GGA-PBE gives FeCoB2 (space group P21/m) an a-axis length of 3.960 Å, a lattice constant b of 3.009 Å, a c lattice constant of 5.273 Å, a calculated density of 7.211 g/cm³, a mean nearest-neighbour distance of 1.959 Å and a β angle of the conventional unit cell of 90.72 degrees.

GGA-PBE gives K2ReF4Cl2 (space group P4/mmm) (under 3 GPa pressure) an a-axis length of 4.201 Å, a c lattice constant of 9.743 Å, a calculated density of 3.972 g/cm³, a mean nearest-neighbour distance of 2.440 Å, a shortest Cl–neighbor distance in the first coordination shell of 2.971 Å and a d_max from Cl to its first coordination shell of 2.982 Å.

GGA-PBEsol gives LiFe2ZnAs2 (space group Pmma) an a-axis length of 5.433 Å, a lattice constant b of 5.432 Å, a c lattice constant of 5.670 Å, a calculated density of 6.626 g/cm³, a mean nearest-neighbour distance of 2.400 Å and a shortest As–neighbor distance in the first coordination shell of 2.329 Å.

rev-vdW-DF2 gives MoReSe3Te (space group P3m1) (at 1.5 GPa) an a-axis length of 3.378 Å, a c lattice constant of 12.75 Å, a calculated density of 8.523 g/cm³, a mean nearest-neighbour distance of 2.562 Å, a shortest Se–neighbor distance in the first coordination shell of 2.524 Å and a d_max from Se to its first coordination shell of 2.542 Å.

GGA-PBE predicts that Zn2SSe (space group P3m1) ((0001) plane strained biaxially by -1%) has an a-axis length of 3.906 Å, a c lattice constant of 19.50 Å, a calculated density of 4.676 g/cm³, a mean nearest-neighbour distance of 2.384 Å, a shortest Zn–neighbor distance in the first coordination shell of 2.349 Å and a d_max from Zn to its first coordination shell of 2.480 Å.

GGA-PBEsol gives HfZrO4 (space group Pmmn) an a-axis length of 3.573 Å, a lattice constant b of 3.573 Å, a c lattice constant of 10.31 Å, a calculated density of 8.422 g/cm³, a mean nearest-neighbour distance of 2.072 Å and a closest interatomic contact involving zirconium of 2.071 Å.

GGA-PBEsol gives GaBCO (space group P3m1) (at 10 GPa) an a-axis length of 2.839 Å, a c lattice constant of 4.894 Å, a calculated density of 5.276 g/cm³ and a mean nearest-neighbour distance of 1.737 Å.

GGA-PBE predicts that NiMoP2 (space group P63/mmc) has an a-axis length of 3.350 Å, a c lattice constant of 11.17 Å, a calculated density of 6.625 g/cm³, a mean nearest-neighbour distance of 2.348 Å, a shortest P–neighbor distance in the first coordination shell of 2.307 Å and a d_max from P to its first coordination shell of 2.469 Å.

GGA-PBEsol predicts that Zr2Ag (space group I4/mmm) (under 1.5 GPa pressure) has an a-axis length of 3.185 Å, a c lattice constant of 12.00 Å, a calculated density of 7.920 g/cm³, a mean nearest-neighbour distance of 2.978 Å, a shortest Zr–neighbor distance in the first coordination shell of 2.978 Å and a d_max from Zr to its first coordination shell of 3.185 Å. In experiments on Zr2Ag (MoSi2 type, I4/mmm) at ambient pressure, a = 3.246, c = 12.004 Å.

PBE+D3(BJ) gives WSeTe (space group P-6m2) (+0.75% biaxial strain in the (0001) plane) an a-axis length of 3.410 Å, a c lattice constant of 13.24 Å, a calculated density of 9.725 g/cm³, a mean nearest-neighbour distance of 2.636 Å, a shortest Se–neighbor distance in the first coordination shell of 2.561 Å and a d_max from Se to its first coordination shell of 2.561 Å.

GGA-PBE predicts that Zn3InGaO6 (space group R3m) (-3% axial strain in the [0001] direction) has an a-axis length of 3.372 Å, a c lattice constant of 40.79 Å, a calculated density of 5.913 g/cm³, a mean nearest-neighbour distance of 1.985 Å, a shortest O–neighbor distance in the first coordination shell of 1.947 Å and a d_max from O to its first coordination shell of 2.218 Å.

GGA-PBEsol predicts that InGaAl2O6 (space group R3) ((0001) plane strained biaxially by +0.75%) has an a-axis length of 5.045 Å, a c lattice constant of 13.49 Å, a calculated density of 5.602 g/cm³, a mean nearest-neighbour distance of 1.922 Å, a shortest O–neighbor distance in the first coordination shell of 1.876 Å and a d_max from O to its first coordination shell of 2.136 Å.

GGA-PBEsol predicts that InGa3P4 (space group P-4m2) has an a-axis length of 3.916 Å, a c lattice constant of 11.13 Å, a calculated density of 4.357 g/cm³ and a mean nearest-neighbour distance of 2.384 Å.

GGA-PBEsol predicts that WRuO4 (space group P-421m) has an a-axis length of 4.759 Å, a c lattice constant of 5.669 Å, a calculated density of 9.028 g/cm³, a mean nearest-neighbour distance of 1.932 Å, a shortest O–neighbor distance in the first coordination shell of 1.890 Å and a d_max from O to its first coordination shell of 2.071 Å.

GGA-PBE gives a sheet of Pb2SSe (uniaxially strained in-plane by -1%, normal to a shortest lattice vector) an a-axis length of 4.348 Å, a lattice constant b of 4.331 Å, a mean nearest-neighbour distance of 2.761 Å, a vertical height h between the lowest and highest atoms of 2.814 Å, a shortest S–neighbor distance in the first coordination shell of 2.704 Å and a d_max from S to its first coordination shell of 3.212 Å.

GGA-PBEsol predicts that CaCoNiAs2 (space group I-4m2) has an a-axis length of 3.987 Å, a c lattice constant of 10.02 Å, a calculated density of 6.411 g/cm³ and a mean nearest-neighbour distance of 2.478 Å.